{"formula": "H₂O₂ + Ge(OH)₃(OGeF₃) → GeF₃(OOH) + Ge(OH)₄ (in water)", "case": "undissociated molecules at 1 mol/L in pure water, no explicit solvent", "xc": "PBE0-D3(BJ)/SMD//B3LYP-D4", "remark": "checked against only a few measurements", "G(products) − G(reactants) at 25 °C [kJ mol⁻¹]": 24.5}